amorphous In-Ga-O with In:Ga = 1:1, O atom (bonded to 1 In and 2 Ga; 3.46 Å from the defect) at interstitial H (charge -1; as a hydroxyl; nearest metals Ga at 2.3 Å, In at 2.6 Å, In at 2.7 Å, Ga at 2.7 Å and Ga at 2.7 Å)
functional: HSE06 on r2SCAN geometries
remark: such values missed their lab check; a learned potential made the glass; metals trap two of the electrons, and in HSE06 such forms are almost never as stable as charge +1; includes a lasting rearrangement of the glass
quadrupole coupling C_Q of ¹⁷O: 5.44 MHz

Sn on Zn's site near the interface of amorphous Al2O3 on amorphous InGaZn4O7, 2.7 Å into the amorphous InGaZn4O7 from interface 2, at a site bonded to 4 O
functional: TASK
remark: one site in one model; a metastable level in HSE06; the glass itself may hold the carrier; not converged with the cell's size; the same calculation in HSE06 missed its lab check
transition level above valence band of amorphous InGaZn4O7 (+1/0): 0.74 eV